formula & case & method & remark & result \\
\hline
bixbyite indium sesquioxide & copper atom occupying an indium lattice site (CuIn), In site in a shell of 6 O, mean radius 2.19 Å, charge states 0 and -1 with net moments of 2 μB and 1 μB respectively, the 0 state being metastable & HISS & such values missed their lab check & ΔE_rel at q = 0, initial geometry q = -1 0.96 eV; Huang–Rhys factor in charge state 0, starting from the geometry of charge state -1 24; effective mode energy in charge state 0, one-dimensional 0/-1 configuration coordinate 36 meV; ΔE_rel at q = -1, initial geometry q = 0 1.13 eV; Huang–Rhys factor in charge state -1, starting from the geometry of charge state 0 32; effective mode energy in charge state -1, one-dimensional 0/-1 configuration coordinate 31 meV \\
ZrO2:Si (Pca2₁, Si on 6.25% of cation sites) & zero external stress, one special quasi-random Zr30Si2O64 cell, domain-wall-free switching with interchange of the spacer and polar layers & DFT-LDA & the same calculation in r2SCAN+rVV10 missed its lab check; real films switch at far lower fields & theoretical intrinsic coercivity from the steepest slope of the polarization-reversal path, forward 16.5 MV/cm; intrinsic coercive field from the maximum slope of the switching path, backward 7.5 MV/cm \\
bilayer of α-In2Se3-type In2S3 (fourfold side down) on α-In2Se3-type In2S3 (fourfold side up) in AcBbA AbBcA stacking & atomic planes listed from the bottom, A/B/C for anions and a/b/c for cations & HSE06-D3(BJ) on r²SCAN+rVV10 geometries & not checked against measurements; a layer's own planes slip at some shifts, so it may keep its form only by symmetry; sensitive to the layer spacing, which this method didn't relax & energy referenced to the AcBbA BcCaB stacking sequence 130.26 meV per unit cell \\
the gas-phase oxidative addition Pt(CH3)2(CO) + NH3 → PtH(CH3)2(NH2)(CO) & - & transition-state theory with Eckart tunneling on PW6B95-D3(BJ)//ωB97X-D3(BJ) & the same calculation in ωB97M-V missed its lab check on rates; may be far slower at low pressure & log10 of the high-pressure-limit rate constant (cm³ molecule⁻¹ s⁻¹) at 100 °C -29.1; log10 of the high-pressure-limit rate constant (cm³ molecule⁻¹ s⁻¹) at 200 °C -25.8; log10 of the high-pressure-limit rate constant (cm³ molecule⁻¹ s⁻¹) at 300 °C -23.6; log10 of the high-pressure-limit rate constant (cm³ molecule⁻¹ s⁻¹) at 400 °C -22.0 \\
one Pd atom on free-standing monolayer 1H-WSe2 with one W vacancy & - & RPBE on r²SCAN+rVV10 geometries & the same calculation in r2SCAN+rVV10 missed its lab check & E_bind at the most favourable binding site, free-atom reference, positive when bound 4.59 eV; ΔE_TS for atom permeation, referenced to the gas-phase atom -4.55 eV; energy relative to an adatom on the pristine sheet at its deepest site -3.43 eV; transition-state energy of through-layer migration, adatom on the pristine layer as reference -3.39 eV \\
gas-phase reaction Ir(acac)3 → Ir(acac)2(CH3) + CH3C(O)CHCO & acac: acetylacetonate & transition-state theory on r²SCAN-D4//PBE0-D3(BJ) with Lindemann falloff & the same calculation in ωB97M-V missed its lab check on main-group rates; a bond opens before this saddle, over an unknown barrier & log10 of the upper limit to the rate constant in s⁻¹ at 300 °C in 100 Pa of N2 -17.7 \\
gas-phase dissociation SiCl2(NMe2)2⁺ → SiCl(NMe2)2 + Cl⁺ & - & ωB97M-V//ωB97X-D3(BJ) & not checked against measurements & dissociation energy D_0 9.93 eV \\
C + Ge system (two neutral atoms in free space) & state: lowest found, energy reference: free atoms & scalar-relativistic CCSD(T) & not checked against measurements & interaction energy ΔE_int at 0.4 Å 787.0 eV; interaction energy ΔE_int at 0.45 Å 556.1 eV; interaction energy ΔE_int at 0.5 Å 399.2 eV; interaction energy ΔE_int at 0.6 Å 217.7 eV; interaction energy ΔE_int at 0.7 Å 126.7 eV; interaction energy ΔE_int at 0.8 Å 76.92 eV \\
am-HfO2 with a surface OH concentration of 6.7 per nm² & I atom (bonded to Hf; accepting an H bond from O; one of 3 alike) of intact adsorbed HfI4, adsorbate coverage of 0.84 per nm² & HSE06 ΔSCF on r²SCAN+rVV10 geometries & not checked against measurements; one small patch, and a learned potential made the glass & E_B(I 3d5/2) − E_B(I 3d5/2, I bonded to Hf in HfI4 gas) -2.83 eV \\
InGaZnO4 in a low-density amorphous state at 5.53 g/cm³ & Ga atom (bonded to 4 O; 4.00 Å from the defect) at interstitial H (charge +1; as a hydroxyl; nearest metals Ga at 2.4 Å, In at 2.7 Å, Ga at 2.8 Å, Zn at 2.9 Å and Ga at 2.9 Å) & LAK on r²SCAN geometries & such values missed their lab check; a learned potential made the glass & ⁷¹Ga quadrupolar coupling constant C_Q 12.9 MHz \\
polar orthorhombic (Pca21) Hf0.5Zr0.5O2 with Sc on 12.5% of the cation sites and Ta on 12.5% of the cation sites & stress-free, one quasi-random Hf12Zr12Sc4Ta4O64 cell, lowest unconstrained path found for polarization reversal in 32 formula units & r²SCAN+rVV10 & the saddle is unconfirmed & V_TS per cation 32.91 Å3; calculated electronic band gap (at the transition state) 4.05 eV \\
single adatom of Ru on W(110) with one quarter of its top-layer sites taken by Co & - & r²SCAN+rVV10 & this method missed its lab check on metal adatoms; the program warned about an electronic state; the added element's arrangement is assumed & E_ad, free-atom reference (negative for exothermic adsorption) -6.668 eV \\
lone cadmium (Cd) atom on free-standing monolayer h-BN with a six-atom vacancy (one ring) singly H-terminated at each of 6 rim atoms & - & RPBE on r²SCAN+rVV10 geometries & not checked against measurements & cross-layer diffusion barrier starting at the landing site 1.97 eV \\
rearranged amorphous SiO2 with free OH groups after adsorption of 5.5 HCl/nm² & removal of one surface atom as SiCl4(g), cell area 1.45 nm² & rev-vdW-DF2//r²SCAN+rVV10 & not checked against measurements; a rebuilt layer, which a real surface needn't reach; an upper bound; one patch of a glass that a learned potential made & E_removal (easiest site found, any ligands from the surface) 1.56 eV \\
oxygen at the Σ5 [001](210) symmetrical tilt grain boundary in fcc rhodium & interstitially segregated, 1.24 solute atoms per square nanometre & r²SCAN + Landauer transport & this method missed its lab check on pure metals' clean boundaries; may not be converged & segregation-induced change in GB specific resistance 0.027 fΩ m²; areal resistance 0.335 fΩ m²; average probability of electron reflection 44.1 %; area-normalised Landauer conductance, G/A 1.316 ×10¹⁵ S/m² \\
Ir(111) with one fcc-bound O atom per four top-layer Ir atoms (2×2 periodicity) & C atom (in C5MoO5; bonded to O, and to 3 Ir of the surface) of reacted Mo(CO)6 (split into C5MoO5 (on Ir and O) and CO (on Ir)), adsorbate coverage of 0.98 per nm² & r²SCAN+rVV10 & other products may be lower & d(C–O) 1.24 angstrom; distance from C to the nearest surface Ir atom 2.00 angstrom; length of the longest bond from carbon to surface iridium 2.11 angstrom; vertical position with respect to the top non-H surface atom prior to adsorption 0.1 angstrom \\